DFT results

Formula	Symmetry	Case	Method	Remark	Result
cubic AmO$_2$	Fm$\bar{3}$m, No. 225	O-site P (P$_{O}$), on 1 of 16 sublattice sites	HSE06	doubtful: it includes the strain energy of another functional's geometry	ΔE$_{sub}$ 6.6 eV
CaCu3Si3GeO12	R-3	-	r2SCAN+rVV10	-	calculated band gap 1.8 eV
tetragonal Mg$_2$MnIr$_5$B$_2$	P4/mbm, No. 127	Ir-site Pd (Pd$_{Ir}$) (4-fold site), on 1 of 20 sublattice sites	r2SCAN	not the ground state	a 9.421 Å; lattice constant c 2.926 Å; mean distance between the dopant and its 4 nearest neighbours 2.277 Å; atomic volume change ΔΩ/Ω$_0$ 0.356 %
KAuI4	P21/c	(001) surface, 6.8 Å film	HISS	doubtful: it includes the strain energy of another functional's geometry	surface energy γ 0.1 J/m2
mitrofanovite Pt$_3$Te$_4$	R$\bar{3}$m, No. 166	Pt-site Rh (Rh$_{Pt}$) (next to 3 Pt and 3 Te), with 8.33% rhodium	r2SCAN	-	DOS near E$_F$ (about ±0.4 eV) 0.337 states/eV per atom
SrAuP	I41md	(100) surface, 8.5 Å film	MACE-MPA-0 (machine-learned potential)	-	surface energy γ 0.8 J/m2
In3GaAl2As6	Cm	-	r2SCAN	-	calculated band gap 0.8 eV
tetragonal ordered Ba$_{0.5}$Sr$_{0.5}$CuSF	P4mm, No. 99	neutral F-site vacancy (V$_{F}$), 32-atom simulation cell	r2SCAN	-	calculated max. energy gap near E$_F$ 0.860 eV; calculated gap between the highest occupied and lowest unoccupied levels 0.482 eV
rhombohedral HfTi$_2$C$_2$(11$\bar{2}$0) surface	R$\bar{3}$m, No. 166	t$_{film}$ = 4.7 Å	HSE06	doubtful: it includes the strain energy of another functional's geometry	surface energy γ 3.0 J/m2
PtCu3Zn	C2/m	(100) surface, 8.2 Å film	vdW-DF-C09	-	vacuum work function 4.0 eV
tetragonal Mn$_2$AgSnSe$_4$	I$\bar{4}$2m, No. 121	neutral Sn-site vacancy (V$_{Sn}$), 32-atom simulation cell	SOGGA11	-	DOS near E$_F$ (about ±0.4 eV) 0.106 states/eV per atom; net μ$_{spin}$ per cell 0.000 μB; highest spin magnetic moment among all atomic sites 4.024 μB
monoclinic Rb$_4$K$_2$Fe$_2$O$_5$	Cm, No. 8	Fe-site Ni (Ni$_{Fe}$) (site 1 of 2), on 1 of 4 sublattice sites	r2SCAN+rVV10	-	calculated max. energy gap near E$_F$ 1.360 eV; calculated gap between the highest occupied and lowest unoccupied levels 1.360 eV
HfZrTi2Si8	Pmm2	Sc substituting for Zr, 1 in 4	HSE12	-	DOS near E$_F$ (about ±0.4 eV) 0.174 states/eV per atom
Fr2RbNbTe4	I-42m	(100) surface, 18.4 Å film	PET-MAD-S 1.6 (machine-learned potential)	doubtful: the cells may differ in a second way, such as a distortion that only some of them made, so their differences needn't come from the stated change	surface energy γ 0.1 J/m2
tetragonal GaTaO$_4$	I4$_1$md, No. 109	-	LDA	-	directionally averaged hole effective mass (harmonic mean) 1.909 m_0
Ni4Au	C2/m	-	HSE06	doubtful: the cell isn't fully relaxed	DOS near E$_F$ (about ±0.4 eV) 0.301 states/eV per atom; spin polarization P close to the Fermi level -26.12 %; highest spin magnetic moment among all atomic sites 0.989 μB
tetragonal LaPd$_2$Al$_4$Si	P4/nmm, No. 129	neutral Pd-site vacancy (V$_{Pd}$) (8-fold site), 32-atom simulation cell	PBEsol	-	DOS near E$_F$ (about ±0.4 eV) 0.381 states/eV per atom
tetragonal YAgCu(110) surface	I4mm, No. 107	t$_{film}$ = 7.5 Å	PBEsol	-	DOS near E$_F$ (about ±0.2 eV) 0.693 states/eV per atom
tetragonal Pt$_4$Sn	I4/m, No. 87	-	PBEsol	-	mean atomic volume 16 Å³ per atom
trigonal Ag$_2$CrO$_2$(10$\bar{1}$0) surface	P$\bar{3}$m1, No. 164	t$_{film}$ = 5.0 Å	r2SCAN	-	surface energy γ 1.2 J/m2
hexagonal SrAu$_2$In(10$\bar{1}$0) surface	P6$_3$/mmc, No. 194	t$_{film}$ = 12.4 Å	r2SCAN-L	-	vacuum work function 3.1 eV
MoSi2-type Ti2Pd	I4/mmm	(101) surface, 5.9 Å film	r2SCAN+SOC	doubtful: it includes the strain energy of another functional's geometry	surface energy γ 2.2 J/m2
tetragonal LaCoGe$_3$	I4mm, No. 107	Ge-site Sn (Sn$_{Ge}$) (5-fold site), on 1 of 15 sublattice sites	rev-vdW-DF2	-	DOS near E$_F$ (about ±0.4 eV) 0.408 states/eV per atom
tetragonal LaPdZnGa$_2$(100) surface	I$\bar{4}$m2, No. 119	t$_{film}$ = 8.7 Å	PBEsol	-	surface energy γ 1.2 J/m2
hexagonal CaPdO$_3$	P6$_3$22, No. 182	-	LDA	doubtful	m$_e$* 1.95 m_0
monoclinic ordered Hf$_{0.5}$Zr$_3$Ti$_{2.5}$FeSe$_2$	Cm, No. 8	-	HSE06	-	calculated band gap 0.0 eV
scheelite-type ZrGeO$_4$	-	Zr-site La (La$_{Zr}$), on 1 of 4 sublattice sites	SOGGA	-	calculated max. energy gap near E$_F$ 3.764 eV; calculated gap between the highest occupied and lowest unoccupied levels 0.000 eV
cinnabar (HgS)	P3221	Bi substituting for S, 1 in 12	r2SCAN+D3(BJ)	-	net μ$_{spin}$ per cell 0.999 μB; highest spin magnetic moment among all atomic sites 0.322 μB
monoclinic AuCu$_4$Si	C2/m, No. 12	neutral Si-site vacancy (V$_{Si}$), 24-atom simulation cell	PBEsol	doubtful	DOS near E$_F$ (about ±0.4 eV) 0.303 states/eV per atom
tetragonal NbMoN	P4/nmm, No. 129	neutral Mo-site vacancy (V$_{Mo}$), 24-atom simulation cell	HSE06	-	DOS near E$_F$ (about ±0.4 eV) 0.323 states/eV per atom
Zr2TiVN4	R3m	-	r2SCAN+D3(BJ)-ATM	-	DOS near E$_F$ (about ±0.2 eV) 0.465 states/eV per atom
orthorhombic Pd$_3$Ag$_{13}$	Amm2, No. 38	Pd-site Zn (Zn$_{Pd}$) (next to 11 Ag and 1 Pd), on 1 of 6 sublattice sites	r2SCAN	-	DOS near E$_F$ (about ±0.4 eV) 0.267 states/eV per atom